Calculated properties

Task: estimate the DD-PBE0 + transition-state theory with r2SCAN prefactors result for an O vacancy in amorphous InGaZnO4 (168-atom sample no. 4) (remark: a learned potential made the glass; not checked against measurements).
Answer: lg(D / cm² s⁻¹) at 100 °C, Fermi level at E_C, with trapping at charge 0 -25.6, lg(D / cm² s⁻¹) at 200 °C, Fermi level at E_C, with trapping at charge 0 -20.3, lg(D / cm² s⁻¹) at 300 °C, Fermi level at E_C, with trapping at charge 0 -16.9 and lg(D / cm² s⁻¹) at 400 °C, Fermi level at E_C, with trapping at charge 0 -14.5

Q: What does DD-PBE0 + transition-state theory with r2SCAN prefactors give for an O vacancy in amorphous Ga-Zn oxide (Ga:Zn = 5:1) (174-atom sample no. 3) (remark: a learned potential made the glass; not checked against measurements; corrected for the glass's own relaxation)?
A: The log₁₀(D / cm² s⁻¹) in charge state +2 at 100 °C is -22.5, the log₁₀(D / cm² s⁻¹) in charge state +2 at 200 °C is -17.9, the log₁₀(D / cm² s⁻¹) in charge state +2 at 300 °C is -14.9 and the log₁₀(D / cm² s⁻¹) in charge state +2 at 400 °C is -12.9.

Q: What does r2SCAN + transition-state theory give for O-site vacancy in 1:5 Ga:Zn amorphous oxide (cation atomic ratio) (150-atom sample no. 2) (remark: a learned potential made the glass; not checked against measurements)?
A: The lg(D / cm² s⁻¹) at 100 °C, Fermi level at E_C, with trapping at charge 0 is -24.6, the lg(D / cm² s⁻¹) at 200 °C, Fermi level at E_C, with trapping at charge 0 is -19.6, the lg(D / cm² s⁻¹) at 300 °C, Fermi level at E_C, with trapping at charge 0 is -16.4 and the lg(D / cm² s⁻¹) at 400 °C, Fermi level at E_C, with trapping at charge 0 is -14.1.

Task: estimate the HSE06 + transition-state theory with r2SCAN prefactors result for O-site vacancy in 1:2 In:Ga amorphous oxide (cation atomic ratio) (180-atom sample no. 1) (remark: a learned potential made the glass; not checked against measurements; a lower path may be missing).
Answer: log₁₀(D / cm² s⁻¹) in charge state +2 at 100 °C -18.0, log₁₀(D / cm² s⁻¹) in charge state +2 at 200 °C -14.2, log₁₀(D / cm² s⁻¹) in charge state +2 at 300 °C -11.7 and log₁₀(D / cm² s⁻¹) in charge state +2 at 400 °C -10.0